First-principles data

We ran HISS on Mg2CdZn2Se5 in I-4m2, No. 119 and found that its computed band gap is 2.84 eV.